DFT results

crystal, space group, system, theory, remark, surface energy σ [J/m²]
Fe7Ni3, No. 12, (11-2) surface, DFT (r2SCAN), -, 2.30
Ba2SrO3, No. 71, (103) surface, DFT (r2SCAN), -, 0.45
C20H4B2F10, No. 2, (010) surface, r²SCAN+rVV10, -, 0.12
CaPt3Al2, No. 191, (30-31) surface, DFT (r2SCAN), -, 1.56
Ba2Ru2O7, No. 227, (111) surface, DFT (r2SCAN), -, 0.39
Sr2CdAs2, Cmc21, (021) surface, r²SCAN+rVV10, may be polar, 0.90
LiSrSb, No. 62, (100) surface, DFT (r2SCAN), -, 0.72
PdCdSb, F-43m, (211) surface, DFT (r2SCAN), -, 0.87
Li2Sn(OH)6, No. 14, (001) surface, DFT (r2SCAN), -, 0.45
V8Co, No. 148, (22-43) surface, DFT (r2SCAN), -, 2.65
PdIrO4, No. 10, (10-1) surface, DFT (r2SCAN), -, 0.95
TaCuAl, No. 38, (311) surface, DFT (r2SCAN), -, 2.37
Ta2Be, I4/mcm, (112) surface, DFT (r2SCAN), -, 3.03
Hf2Co7, No. 69, (131) surface, DFT (r2SCAN), -, 2.48
GeSi7, P-43m, (311) surface, DFT (r2SCAN), -, 1.45
CdAs2O6, No. 162, (10-12) surface, DFT (r2SCAN), -, 0.91
Sc4Pt7Ga6, No. 229, (211) surface, DFT (r2SCAN), -, 1.67
LiCaH, No. 129, (103) surface, DFT (r2SCAN), -, 0.54
SrIn2I8, No. 97, (100) surface, r²SCAN+rVV10, -, 0.14
Bi3SbO7, No. 2, (110) surface, DFT (r2SCAN), may be polar, 0.72
Ti4VGe3, P-31m, (10-12) surface, DFT (r2SCAN), -, 1.92
Tb3CuSnS7, No. 173, (10-10) surface, DFT (r2SCAN), -, 0.59
BaIn6, No. 65, (041) surface, DFT (r2SCAN), -, 0.38
CdMnS2, No. 156, (10-10) surface, DFT (r2SCAN), -, 0.49
BiInTe2, No. 166, (0001) surface, r²SCAN+rVV10, -, 0.35
β-Bi2O3, -, (101) surface, r²SCAN+rVV10, -, 0.55
perovskite CaNbO3, -, (012) surface, DFT (r2SCAN), perhaps lowered by a distortion, 1.29
MgVO3, No. 63, (110) surface, DFT (r2SCAN), -, 0.99
Cs2WSe4, No. 62, (010) surface, r²SCAN+rVV10, -, 0.24
ErZnAsO, No. 129, (103) surface, DFT (r2SCAN), may be polar, 0.96
PbTi3O7, No. 11, (101) surface, DFT (r2SCAN), -, 0.72
Fe3NiP2, No. 26, (121) surface, DFT (r2SCAN), -, 1.53